DFT results

- Rb₃Pa₂UAs₆ (space group No. 12): r²SCAN+rVV10 mean Bader charge (Rb) 0.75 e, mean Bader charge (Pa) 1.91 e, mean Bader charge (U) 1.75 e, mean Bader charge (As) -1.31 e
- BaSr2Ge (space group Cmcm): r2SCAN formation energy -0.4 eV/atom
- Cs₂CeS₂Cl₂ (space group No. 139): r²SCAN+rVV10 distance to the next valence band 1.24 eV
- RbAgGeF₆ (space group No. 149): r2SCAN electrons per atom (filled shells, Ge 4p) 0.7, band centre from the valence band top (filled shells, Ge 4p) -5.81 eV, electrons per atom (filled shells, F 2p) 5.6, band centre from the valence band top (filled shells, F 2p) -3.84 eV
- Ca₂Ni₁₂Cu₅ (space group No. 166): r2SCAN resistivity times mean free path along worst axis 16.5 ×10⁻¹⁶ Ω m², spin polarisation of current 66 %
- ordered Ta₀.₅Nb₀.₅Mo (space group No. 225): r2SCAN mean Bader basin volume (Ta) 15.9 Å³, mean Bader basin volume (Nb) 14.7 Å³, mean Bader basin volume (Mo) 18.0 Å³
- TiV₂Rh (space group No. 216): r2SCAN elastic constant (C11) 297 GPa, elastic constant (C12) 98.0 GPa, elastic constant (C44) 64.7 GPa
- Ba₂CePoO₆ (space group No. 148): r²SCAN shifted to the HSE06 gap + spin-orbit coupling refractive index at long wavelengths 2.26, electronic permittivity 5.10, refractive index at 589 nm 2.39, birefringence at long wavelengths 0.032, birefringence at 589 nm 0.029, Abbe number 11
- Cs₂EuF₅ (space group No. 12): r2SCAN electron density of states mass 15 m_e, effective density of conduction states at 300 K 1.4e+21 per cm³, distance to the next conduction band of its spin 0.00 eV, distance to the conduction bottom of the other spin 3.72 eV, hole density of states mass 21 m_e, effective density of valence states at 300 K 2.4e+21 per cm³
- MnSc2SnO6 (space group R3): r²SCAN+U mean spins with what they induce (Mn) 5 μB
- NbVMo (space group No. 107): r2SCAN interband ε2 (3 eV) 21, interband ε2 (5 eV) 17
- Cu2ZrIn (space group P63/mmc): r2SCAN quadrupole coupling size (Zr) 7.10 MHz, highest NQR line (Zr) 2.13 MHz, field gradient Vzz (In) 13.2 ×10²¹ V/m², field gradient's asymmetry (In) 0.00, quadrupole coupling size (In) 247 MHz, highest NQR line (In) 41.2 MHz
- Cs₄BaP₆O₁₈ (space group No. 159): r2SCAN electrons per atom (filled shells, Cs 5p) 6.0, band centre from the valence band top (filled shells, Cs 5p) -5.63 eV, electrons per atom (filled shells, Ba 5p) 6.0, band centre from the valence band top (filled shells, Ba 5p) -9.32 eV, electrons per atom (filled shells, P 3p) 1.2, band centre from the valence band top (filled shells, P 3p) -5.13 eV
- YIn₂PuSe₄ (space group No. 10): r²SCAN+rVV10 shifted to the HSE06 gap refractive index at 589 nm (along b) 2.94, refractive index at 589 nm (at 34° from a) 3.28, refractive index at 589 nm (at 17° from c) 3.37
- ordered Hg₀.₅Cd₀.₅Te (space group No. 160): r²SCAN+rVV10 elastic constant (C11) 65.4 GPa, elastic constant (C12) 34.1 GPa, elastic constant (C13) 29.8 GPa, elastic constant (C33) 68.3 GPa, elastic constant (C44) 11.6 GPa, elastic constant (C14) -5.6 GPa
- CsS₂AtO₈ (space group No. 12): r²SCAN + spin-orbit coupling valence spin splitting 0.00 meV, valence spin splitting coefficient α 0.00 eV Å, conduction spin splitting 0.00 meV, conduction spin splitting coefficient α 0.00 eV Å
- HfNb₁₁ (space group No. 65): r2SCAN states at Fermi level with spin-orbit coupling 1.41 per eV per atom, cohesive energy with spin-orbit coupling 6.31 eV/atom
- RbLiBi₂Se₄ (space group No. 63): r²SCAN+rVV10 band centre from the valence band top (filled shells, Se 4p) -1.82 eV
- Ca₃GeSe₄ (space group No. 25): r²SCAN+rVV10 elastic constant (C11) 102 GPa, elastic constant (C12) 17.3 GPa, elastic constant (C13) 42.1 GPa, elastic constant (C22) 125 GPa, elastic constant (C23) 15.1 GPa, elastic constant (C33) 91.5 GPa
- PdRh₃Te₆ (space group No. 146): r2SCAN plasma frequency 2.62 eV, rms Fermi velocity 3.19 ×10⁵ m/s, resistivity times mean free path 24.2 ×10⁻¹⁶ Ω m², lowest plasma frequency 2.56 eV, highest plasma frequency 2.75 eV, resistivity times mean free path along best axis 22.6 ×10⁻¹⁶ Ω m²
- C6H4AgN5 (space group P-1): r²SCAN+rVV10 elastic constant (C45) 3.2 GPa, elastic constant (C46) 0.4 GPa, elastic constant (C56) -3.2 GPa
- dysprosium ferrite orthoferrite: r²SCAN+U hole mass (along a) 2.5 m_e, hole mass (along c) 2.8 m_e, hole mass (along b) 3.0 m_e
- MgSc₃Hf₂N₆ (space group No. 12): r2SCAN elastic constant (C44) 162 GPa, elastic constant (C55) 175 GPa, elastic constant (C66) 182 GPa, elastic constant (C15) -7.3 GPa, elastic constant (C25) 3.3 GPa, elastic constant (C35) 3.6 GPa
- Li₃PaBr₂Cl₆ (space group No. 12): r²SCAN+rVV10 calculated least direct gap with spin-orbit coupling 1.20 eV